Computed values

low-density a-InGaZnO4 model with ρ = 5.24 g·cm⁻³, O atom (bonded to 3 In and 1 Zn; 2.75 Å from the defect) at an O vacancy holding two H (charge 0; as two H on metals; the missing O was bonded to 2 In and 2 Zn; nearest metals Zn at 2.1 Å, In at 2.2 Å, Zn at 2.6 Å, In at 3.2 Å and Ga at 3.4 Å) / r2SCAN meta-GGA (remark: such values missed their lab check; a learned potential made the glass; includes a lasting rearrangement of the glass) / quadrupole coupling C_Q of ¹⁷O: 2.58 MHz / field-gradient asymmetry η: 0.12